r2SCAN+rVV10 run on P63/mcm Ti5Si3(0001) on C2/c MgGeO3(11-1) (remark: this method failed a lab check: work of separation) finished: ideal work of separation = 3.17 J/m2
r2SCAN+rVV10 run on Fm-3m ScAs(100) on F-43m AlP(100) (remark: this method failed a lab check: work of separation) finished: ideal work of separation = 1.57 J/m2
r2SCAN+rVV10 run on MoO3(100) (Pnma) deposited on NaTmS2(10-11) (R-3m) finished: ideal work of separation = 0.352 J/m2, shortest interfacial contact distance = 2.20 Å, potential step due to the interface dipole = 1.16 eV
r2SCAN+rVV10 run on PdCu3(100) (Pm-3m) deposited on HoAs(100) (Fm-3m) finished: ideal work of separation = 2.24 J/m2, shortest interfacial contact distance = 2.55 Å, contact potential = 0.918 eV
r2SCAN+rVV10 run on P4mm BaTiO3(210) on P-3m1 CaMg2Sb2(0001), fit 2 finished: ideal work of separation = 1.19 J/m2, shortest interfacial contact distance = 1.90 Å
r2SCAN+rVV10 run on TeO2(110) (P4_12_12) deposited on RbHoO2(10-14) (R-3m) finished: ideal work of separation = 0.953 J/m2, shortest interfacial contact distance = 1.94 Å, potential step due to the interface dipole = 0.992 eV
r2SCAN+rVV10 run on Ir(111) on HfO2(111) (baddeleyite structure) (remark: this method failed a lab check: a work of adhesion's change between two substrates) finished: ideal work of separation = 1.40 J/m2, W_adh (upper limit 2 × metal surface energy) = 1.40 J/m2, contact angle = 121 °
r2SCAN+rVV10 run on Pnma GdGaO3(100) on F-43m InP(110) finished: ideal work of separation = 0.676 J/m2, shortest interfacial contact distance = 2.22 Å, potential step due to the interface dipole = -0.327 eV